First-principles data

Compound	System	Method	Remark	Length of the activated jump [Å]	Largest shift in position of a glass atom from before to after the hop [Å]	Migration energy E_m for that individual jump from its shallower side, computed with coarser settings [eV]	Barrier height of that single hop above the lower of its two minima, at coarser numerical settings [eV]
densified amorphous SiO2	one CO2 molecule, at one cell's bottleneck, in a ring of 9 Si and 9 O atoms, centred 1.95 Å from the nearest atom of the undisturbed glass, closest contact C to O 2.35 Å	r²SCAN+rVV10	the glass is a bond-switching model	4.3	0.7	0.57	1.62